DFT results

rutile nickel fluoride | r2SCAN+U | Ni c-axis RMS displacement at 298 K 0.067 Å | r.m.s. amplitude of thermal vibration of Ni transverse to the c-axis at T = 298 K 0.074 Å | F c-axis RMS displacement at 298 K 0.083 Å | r.m.s. amplitude of thermal vibration of F transverse to the c-axis at T = 298 K 0.101 Å
gamma-lithium thiophosphate | r2SCAN | Li a-axis RMS displacement at 298 K 0.156 Å | √⟨u_b²⟩ of Li at 298 K 0.156 Å | Li c-axis RMS displacement at 298 K 0.162 Å | P a-axis RMS displacement at 298 K 0.108 Å | √⟨u_b²⟩ of P at 298 K 0.105 Å | P c-axis RMS displacement at 298 K 0.107 Å
Ag2MgSnS4 (I-4) | r2SCAN | Ag c-axis RMS displacement at 298 K 0.191 Å | r.m.s. amplitude of thermal vibration of Ag transverse to the c-axis at T = 298 K 0.183 Å | Mg c-axis RMS displacement at 298 K 0.126 Å | r.m.s. amplitude of thermal vibration of Mg transverse to the c-axis at T = 298 K 0.132 Å | Sn c-axis RMS displacement at 298 K 0.111 Å | r.m.s. amplitude of thermal vibration of Sn transverse to the c-axis at T = 298 K 0.112 Å
EuO4Sb (#14) | r2SCAN | O a-axis RMS displacement at 298 K 0.084 Å | √⟨u_b²⟩ of O at 298 K 0.079 Å | O c-axis RMS displacement at 298 K 0.077 Å
HfSnS3 (Pnma) | r2SCAN+rVV10 | S a-axis RMS displacement at 298 K 0.123 Å | √⟨u_b²⟩ of S at 298 K 0.090 Å | S c-axis RMS displacement at 298 K 0.103 Å
AgAuAl2O4 (P-6m2) | r2SCAN | O c-axis RMS displacement at 298 K 0.064 Å | r.m.s. amplitude of thermal vibration of O transverse to the c-axis at T = 298 K 0.066 Å
N3SrW (#12) | r2SCAN | Sr a-axis RMS displacement at 298 K 0.093 Å | √⟨u_b²⟩ of Sr at 298 K 0.074 Å | Sr c-axis RMS displacement at 298 K 0.083 Å | W a-axis RMS displacement at 298 K 0.066 Å | √⟨u_b²⟩ of W at 298 K 0.059 Å | W c-axis RMS displacement at 298 K 0.062 Å
FeBr2·4H2O (#14) | r2SCAN+U+rVV10 | Fe a-axis RMS displacement at 298 K 0.137 Å | √⟨u_b²⟩ of Fe at 298 K 0.147 Å | Fe c-axis RMS displacement at 298 K 0.133 Å | O a-axis RMS displacement at 298 K 0.177 Å | √⟨u_b²⟩ of O at 298 K 0.192 Å | O c-axis RMS displacement at 298 K 0.152 Å
RbNbO3 (P4mm) | r2SCAN | Rb c-axis RMS displacement at 298 K 0.127 Å | r.m.s. amplitude of thermal vibration of Rb transverse to the c-axis at T = 298 K 0.107 Å | Nb c-axis RMS displacement at 298 K 0.107 Å | r.m.s. amplitude of thermal vibration of Nb transverse to the c-axis at T = 298 K 0.068 Å | O c-axis RMS displacement at 298 K 0.139 Å | r.m.s. amplitude of thermal vibration of O transverse to the c-axis at T = 298 K 0.099 Å
F6NbRb2 (#164) | r2SCAN | Rb c-axis RMS displacement at 298 K 0.134 Å | r.m.s. amplitude of thermal vibration of Rb transverse to the c-axis at T = 298 K 0.140 Å | Nb c-axis RMS displacement at 298 K 0.116 Å | r.m.s. amplitude of thermal vibration of Nb transverse to the c-axis at T = 298 K 0.105 Å | F c-axis RMS displacement at 298 K 0.155 Å | r.m.s. amplitude of thermal vibration of F transverse to the c-axis at T = 298 K 0.169 Å
F6Li2Pd (#136) | r2SCAN | Li c-axis RMS displacement at 298 K 0.110 Å | r.m.s. amplitude of thermal vibration of Li transverse to the c-axis at T = 298 K 0.131 Å | Pd c-axis RMS displacement at 298 K 0.074 Å | r.m.s. amplitude of thermal vibration of Pd transverse to the c-axis at T = 298 K 0.080 Å | F c-axis RMS displacement at 298 K 0.099 Å | r.m.s. amplitude of thermal vibration of F transverse to the c-axis at T = 298 K 0.118 Å
Fe2MgO6S2Sr4 (#115) | r2SCAN | O c-axis RMS displacement at 298 K 0.092 Å | r.m.s. amplitude of thermal vibration of O transverse to the c-axis at T = 298 K 0.087 Å | S c-axis RMS displacement at 298 K 0.091 Å | r.m.s. amplitude of thermal vibration of S transverse to the c-axis at T = 298 K 0.092 Å